Simulation summary

Calculations on adsorbed MoI4 on the Mo–Si-terminated t-MoSi2(110) surface (t = tetragonal) with detailed balance with unit sticking on rev-vdW-DF2 (remark: this method missed its lab check on binding energies) yield a log10 of the desorption rate constant in s⁻¹ (200 °C) of -44.9, a log10 of the desorption rate constant in s⁻¹ (300 °C) of -33.8 and a log10 of the desorption rate constant in s⁻¹ (400 °C) of -26.0.
With DFT (r2SCAN), we obtain for an O atom (bonded to 3 In and 1 Zn; 3.04 Å from the defect) at an O vacancy (charge 0; the missing O was bonded to 2 In and 1 Zn; nearest metals In at 1.7 Å, Zn at 1.8 Å, In at 1.9 Å, In at 3.3 Å and Zn at 3.3 Å) in amorphous indium gallium zinc oxide with an atomic ratio of In:Ga:Zn = 3:1:1 (remark: not checked against measurements; a learned potential made the glass; it may ionize in a larger cell; includes a lasting rearrangement of the glass; with the core hole its sign may differ) an initial-state O 1s binding-energy shift (relative to its element's mean in the defect-free film) of 0.31 eV and an initial-state O 1s binding-energy shift (relative to the same atom without the defect) of 0.18 eV.